Calculations on LaSiP3 (P2_1/c) with r2SCAN shifted to the HSE06 gap yield a calculated onset above band gap of 0.43 eV, an onset of direct absorption at 10 per μm of 2.32 eV, a direct absorption at 589 nm of 6.7 per μm and an efficiency of an ideal solar cell 0.5 μm thick by direct absorption of 20.7 %.
Calculations on TmAlCO (P6_3mc) with r2SCAN shifted to the HSE06 gap (remark: 4f levels left out) yield a calculated onset above band gap of 1.03 eV, an onset of direct absorption at 10 per μm of 3.67 eV, a direct absorption at 589 nm of 0.00 per μm and an efficiency of an ideal solar cell 0.5 μm thick by direct absorption of 1.3 %.